Calculated properties

- GeSiO4 (C2221), +1% uniaxial strain along [001]: PBEsol ΔE vs. the undeformed cell 0.168 meV per atom, σ (uniaxial, tension positive) 0.410 GPa
- Ta₂LiNaO₆ (R3, rhombohedral), +1.5% strain applied along the [11̄00] axis: PBEsol ΔE vs. the undeformed cell 1.394 meV per atom, σ (uniaxial, tension positive) 2.905 GPa
- AlB₅P₆ (Cm, monoclinic), -0.8% strain applied along the [100] axis: PET-OMat-S (machine-learned potential) ΔE vs. the undeformed cell 0.711 meV per atom, σ (uniaxial, tension positive) -2.141 GPa
- γ-indium monoselenide (R3m, rhombohedral), -0.8% strain applied along the [112̄0] axis: LDA (remark: doubtful: it includes the strain energy of another functional's geometry) ΔE vs. the undeformed cell -0.404 meV per atom
- V₂NbTaN₄ (Pmm2, orthorhombic), +3% biaxial strain in (001), no Poisson relaxation: PBEsol ΔE vs. the undeformed cell 44.24 meV per atom, mean biaxial stress (tension positive) 23.31 GPa
- 1T-HfSe2 (P-3m1), +3% biaxial strain in the (0001) plane, other dimensions held: PBE+D3(BJ) ΔE vs. the undeformed cell 16.93 meV per atom, mean biaxial stress (tension positive) 3.840 GPa
- PbSnSeTe (P2₁/m, monoclinic), +2.4% biaxial strain in (100), no Poisson relaxation: PBEsol (remark: doubtful) ΔE vs. the undeformed cell 10.40 meV per atom
- In₂TaScAs₂ (F222, orthorhombic), +1.5% equibiaxial strain in (001): SevenNet-l3i5 (machine-learned potential) ΔE vs. the undeformed cell 4.024 meV per atom, mean biaxial stress (tension positive) 2.135 GPa
- ZrHf₂SSe₅ (P3m1, trigonal), +0.8% equibiaxial strain in (0001): LDA ΔE vs. the undeformed cell 1.244 meV per atom, mean biaxial stress (tension positive) 1.149 GPa
- Au₅Ca (F4̄3m, cubic), -1% equibiaxial strain in (111): CHGNet 0.3.0 (machine-learned potential) ΔE vs. the undeformed cell 0.700 meV per atom, mean biaxial stress (tension positive) -0.871 GPa
- Sn₃Pb₃Ca₂ (P4̄m2, tetragonal), +1.5% biaxial strain in (001), no Poisson relaxation: PBEsol ΔE vs. the undeformed cell 3.540 meV per atom, mean biaxial stress (tension positive) 1.404 GPa
- beta-Zr₂N₂S, [11̄00]–[112̄0] shear strain: +2.25%: PET-MAD-S 1.6 (machine-learned potential) ΔE vs. the undeformed cell 1.030 meV per atom, stress in shear 1.055 GPa
- HfTiVN3 (P3m1), +1.6% biaxial strain in the (11-20) plane, other dimensions held: SevenNet-l3i5 (machine-learned potential) ΔE vs. the undeformed cell 7.997 meV per atom, mean biaxial stress (tension positive) 7.601 GPa
- anatase titanium dioxide, +1.2% equibiaxial strain in (001): MACE-MPA-0 (machine-learned potential) ΔE vs. the undeformed cell 2.730 meV per atom, mean biaxial stress (tension positive) 3.136 GPa
- BeNaSb (P6₃/mmc, hexagonal), -1.6% equibiaxial strain in (0001): PBEsol ΔE vs. the undeformed cell 6.322 meV per atom, mean biaxial stress (tension positive) -2.681 GPa
- NiCo₃Si₈ (Pm3̄m, cubic), +1% strain applied along the [110] axis: GFN1-xTB (tight binding) ΔE vs. the undeformed cell 0.399 meV per atom, σ (uniaxial, tension positive) 0.978 GPa
- Cu₂NiCo (P3m1, trigonal), -2.4% equibiaxial strain in (0001): PET-OMat-S (machine-learned potential) ΔE vs. the undeformed cell 15.73 meV per atom, mean biaxial stress (tension positive) -9.857 GPa
- magnesium iodide (MgI₂) (R3̄m, rhombohedral), +3% equibiaxial strain in (0001): LDA ΔE vs. the undeformed cell 10.01 meV per atom, mean biaxial stress (tension positive) 1.601 GPa
- Al₄Cu₁₅ (P4/mmm, tetragonal), +3% equibiaxial strain in (001): LDA (remark: doubtful) ΔE vs. the undeformed cell 8.758 meV per atom
- AlGa₇P₈ (P4̄m2, tetragonal), -2.4% equibiaxial strain in (001): GFN1-xTB (tight binding) ΔE vs. the undeformed cell 8.977 meV per atom, mean biaxial stress (tension positive) -2.773 GPa
- Sn₄S₅Se₃, sheet, uniaxially strained in-plane by +1%, normal to a shortest lattice vector: LDA ΔE vs. the undeformed cell 0.699 meV per atom, uniaxial membrane stress (negative in compression) 0.681 N/m
- zircon thorium germanate, -1% strain applied along the [100] axis: SevenNet-0 (machine-learned potential) ΔE vs. the undeformed cell 1.029 meV per atom, σ (uniaxial, tension positive) -2.260 GPa
- FeCoNi2 (Pmm2), +2.4% biaxial strain in the (100) plane: MEAM (force field) ΔE vs. the undeformed cell 10.69 meV per atom, mean biaxial stress (tension positive) 6.088 GPa
- rutile germanium dioxide, -1% strain applied along the [100] axis: PBEsol+D3(BJ) ΔE vs. the undeformed cell 0.501 meV per atom, σ (uniaxial, tension positive) -1.683 GPa